DFT results

rutile (titanium(IV) oxide), point defect Sr(Ti) by r²SCAN -> Q_Bader(Sr), q = 0 1.57 e, Q_Bader(Sr), q = -2 1.58 e
β-carborundum, point defect Sr(Si) by r²SCAN (remark: this charge state isn't settled) -> Q_Bader(Sr), q = +2 1.40 e